Computed values

formula	symmetry	method	remark	energy of formation [eV/atom]
ZrMoS2Te2	Cm	HSE06+D3(BJ)	doubtful: it includes the strain energy of another functional's geometry	-0.86
In2Ni2Rh4BC	#139	DFT-LDA	doubtful: it includes the strain energy of another functional's geometry	-0.25
parkerite-type Bi2Rh3Se2	-	r2SCAN+SOC	doubtful: it includes the strain energy of another functional's geometry	-0.32
Co4CaSrN4	#97	DFT (PBEsol)	-	-0.43
BiTaNa2O6	#146	DFT-LDA	doubtful: it includes the strain energy of another functional's geometry	-2.17
Al14CdCaSr4	#121	r2SCAN meta-GGA	-	-0.22
Sn3Se4	C2/m	r2SCAN+rVV10	-	-0.40
Zr2SSe3	#2	DFT-LDA	doubtful: it includes the strain energy of another functional's geometry	-1.50
TiZrLi4O6	#5	DFT-LDA	doubtful: it includes the strain energy of another functional's geometry	-2.99
BiPd5Mg4	#123	DFT-LDA	doubtful: it includes the strain energy of another functional's geometry	-0.60
Ti2Pb3SrO8	#38	DFT (PBEsol)	-	-2.28
Tl2CSe3	#15	PET-OMat-S (machine-learned potential)	doubtful: it relaxed to a cell whose proportions differ from the given one's by over 8%	0.05
Sn2Ti2Sc2N	#139	WC	-	-1.12
ZnAuSrSi2	#119	HSE06 hybrid DFT	doubtful: it includes the strain energy of another functional's geometry	-0.43
CdZn3Ca3	#44	r2SCAN meta-GGA	-	-0.26
ScTe2	#71	HSE06 hybrid DFT	doubtful: it includes the strain energy of another functional's geometry	-1.13
SnWS2Te2	#8	optB88-vdW	doubtful: it includes the strain energy of another functional's geometry	-0.15
Zn2ScLa	#123	HSE06 hybrid DFT	doubtful: it includes the strain energy of another functional's geometry	-0.33
Zn2AgBa	#166	MS-PBEl	doubtful: it includes the strain energy of another functional's geometry	-0.21
Cs2Rb2Na8As3P	Fmm2	DFT (PBEsol)	-	-0.34
Mn5PtC2	Immm	r2SCAN meta-GGA	-	-0.11
Bi2In3Sr2	#12	DFT-LDA	-	-0.51
BaMg3	Fm-3m	DFT (PBEsol)	-	-0.04
Zn4Mg2SSe5	#156	DFT-LDA	doubtful: it includes the strain energy of another functional's geometry	-0.86